Simulation summary

periclase (magnesium oxide), nearest-neighbor V_Mg–F_O pair, charge +2, spin 3/2, about C2v symmetry, nucleus: Mg with 6 O at 2.00 to 2.25 Å, 2.25 Å from the atom with the most spin, mean of 2 alike / PBEsol on HSE06 geometries (remark: HSE06, which gave the structure, may spread the hole too far; the isotropic part lacks core polarization) / isotropic ²⁵Mg hyperfine coupling a 0.94 MHz / axial ²⁵Mg hyperfine coupling b (A∥ = a + 2b) -0.15 MHz